Simulation summary

[HISS] ordered In₀.₇₅Ga₀.₂₅P₀.₂₅As₀.₇₅ in P3m1, (112̄0) surface, 4.2 Å film: theoretical band-gap energy = 2.70 eV
[PET-MAD-S 1.6 (machine-learned potential)] HfTi₂Ir₂PdZnIn₂ in Amm2: bulk modulus B = 137 GPa
[HSE06] ordered Sc₃Te₀.₅Se₀.₅ in Amm2: transverse wave speed cT in a polycrystalline solid = 2.881 km s⁻¹, θD from the mean sound velocity = 338.8 K
[PET-OMAD-S (machine-learned potential)] Zr₄As₃N in Pm3̄m: θD from the mean sound velocity = 377.0 K
[r2SCAN+rVV10] PbGe₅Se₆ in P6̄2m: atomic volume = 23.4 Å^3/atom
[PET-OMAD-S (machine-learned potential)] intermetallic TiV₂Ru in F4̄3m, (110) surface, 8.5 Å film: surface energy per unit area = 2.54 J m-2
[GGA-PBEsol] intermetallic RuCoCu₂Al₆ in P3m1, (112̄0) surface, 4.1 Å film: density of states N(E) averaged over approximately EF ± 0.2 eV = 0.687 states/eV per atom
[GGA-PBEsol] Co8Fe3Ru3Ni2 in Fmm2: atomic volume = 10.9 Å^3/atom
[r²SCAN] intermetallic Ti₉Sc₂Al₂₅ in Cm, close pair: shortest Sc···Sc pair distance d_min = 2.995 Å
[HSE06] ordered Sc₀.₁₂₅In₀.₃₇₅Al₀.₅N in C2, neutral In vacancy (VIn) (site 1 of 2), 32-atom cell (remark: doubtful: the cell, or its vacuum, may be too small for this result): mean radial shift ⟨Δr⟩ of the defect's first neighbours (negative if inward) = 0.425 Å, displacement d_max of the most displaced host atom = 0.758 Å
[DD-RSH-CAM] ScSb₃Se₃Te₃ in Cm: theoretical largest energy gap near the Fermi level = 0.633 eV, theoretical ε(lowest unoccupied) − ε(highest occupied) = 0.633 eV
[HISS] CaHgO₂ (calcium mercury oxide) in P6₃/mmc, (112̄0) surface, 3.6 Å film (remark: doubtful: it includes the strain energy of another functional's geometry): surface energy per unit area = 0.48 J m-2